## NbWCo₆ (No. 187)
PBE results
volumetric mass density: 11.08 g/cc
mean NN distance: 2.496 Å
unit-cell edge length a: 5.139 Å
lattice parameter c: 4.130 Å
⟨d⟩ from the Nb site to its 12 NNs: 2.577 Å

## Ti2MnFe (P4/mmm)
MACE-MPA-0 (machine-learned potential) results
C44: 66.31 GPa
Poisson's ratio from the Hill-averaged bulk and shear moduli: 0.297
aggregate compressional wave velocity VP: 6.622 km/s
speed of sound (shear waves, polycrystal): 3.559 km/s
elastic Debye temperature θD: 503.0 K